Compound; Symmetry; System; Method; ΔE_f [eV atom⁻¹]
Y2Ru3Ge5; Ibam; -; r²SCAN; -0.7
cubic TiSc3O; Pm-3m; -; r²SCAN+rVV10; -1.3
Si53Sb; F-43m; -; HSE; 0.0
rhombohedral Hf2Y2N3; R-3m; no spin; r²SCAN; -1.6
monoclinic Zn6Eu11Sb12; C2/m; -; r²SCAN+rVV10; -1.0
tetragonal YEu2; I4/mmm; -; r²SCAN+rVV10; 0.1
TiTa5C3; C2/m; -; r²SCAN; -0.6
GeB31N32; Imm2; -; r²SCAN+rVV10; -1.3